First-principles data

crystal, symmetry, case, method, remark, work function φ [eV], lab value
Al4CuNi2 (11-20) surface, R3m, t_film = 6.9 Å, LDA, -, 4.4, -
InAgBa4 (1 0 1) surface, P4/mmm, t_film = 15.9 Å, PBEsol, -, 2.3, -
CaPdBi, F-43m, "(110) surface, 11.8 Å film", r2SCAN, -, 3.6, -
GaInZn (0 0 1) surface, C2/m, t_film = 11.9 Å, r2SCAN, -, 4.2, -
CaBa5 (0 1 0) surface, Amm2, t_film = 6.4 Å, PBEsol, -, 2.5, -
Ga4CuAg (1 0 1) surface, P4/mmm, t_film = 3.4 Å, r2SCAN+rVV10, -, 4.4, -
AgCu9, P4/m, "(101) surface, 12.2 Å film", SOGGA, -, 4.4, -
CoRu4 (0001) surface, R-3m, t_film = 10.6 Å, r2SCAN, doubtful, 4.9, -
Sb6STe8, -, "S_Sb^0 center (site 3 of 3) in a sheet, 30 atoms per supercell", HSE06, doubtful, 5.4, -
NiLaGeN (1 0 0) surface, P4/nmm, t_film = 7.6 Å, PBEsol, -, 3.0, -
Cu2RhBa, -, "(11-20) surface slab, thickness t ≈ 8 Å (ordered-cell indices)", PBEsol, -, 3.4, -
Ru5V4Sc (1 1 0) surface, P4/mmm, t_film = 8.5 Å, HSE06, -, 4.6, -
NbRh, -, "(101) film, about 11 Å thick", HSEsol, -, 4.4, -
In5Rh6La (0 1 0) surface, Cmmm, t_film = 6.8 Å, PBEsol, -, 4.5, -
RhIrMg4Ge2 (11-20) surface, P-6m2, t_film = 8.5 Å, PBEsol, -, 4.2, -
Sn5AuSb4 (1 0 0) surface, I4/mmm, t_film = 4.2 Å, SG4, -, 4.3, -
TaCs2Br6 (1 1 0) surface, Fm-3m, t_film = 15.1 Å, rev-vdW-DF2, -, 4.0, -
Cu8Pd (1 0 0) surface, I4/mmm, t_film = 11.5 Å, r2SCAN, -, 4.5, -
GaMg2 (10-10) surface, R32, t_film = 7.7 Å, PBEsol, -, 3.5, -
U2SbAsSe2 (0 1 0) surface, P21/m, t_film = 6.0 Å, PBEsol, -, 3.8, -
Pd6Pt2V (1 0 0) surface, Fmmm, t_film = 5.8 Å, r2SCAN+SOC, -, 4.9, -
AgCu2, P3112, "(11-20) surface, 8.4 Å film", HSEsol, -, 4.4, -
rocksalt InAs (1 1 0) surface, -, t_film = 4.0 Å, HSE06, -, 4.6, "InAs (F-43m): work function 4.9 eV (single crystal, (110) face, cleaved facet)"
ScPtIn2, Cmcm, "(001) surface, 7.6 Å film", PBEsol, -, 4.0, -
Au3Hf2 (1 0 0) surface, P4/nmm, t_film = 8.8 Å, HSE06, -, 3.9, -
AgRuTi4 (1 1 0) surface, P4/mmm, t_film = 6.4 Å, r2SCAN, -, 4.1, -
orthorhombic PtGe (1 1 0) surface, -, t_film = 4.7 Å, HSE06, -, 4.8, -
ZnAgHf (10-10) surface, P-62m, t_film = 6.7 Å, HSE06, -, 4.3, -
ScAgZn2, Fm-3m, "(110) surface, 18.0 Å film", r2SCAN, -, 4.0, -
Y3Pd3Ag2, P63/mcm, "(10-11) surface, 4.4 Å film", PBEsol, -, 3.1, -
Zn5Ir4 (1 1 0) surface, I4/mmm, t_film = 5.6 Å, HSE06, -, 5.2, -
AlNi2Ta (1 1 0) surface, Fm-3m, t_film = 10.5 Å, HSE06, -, 4.5, -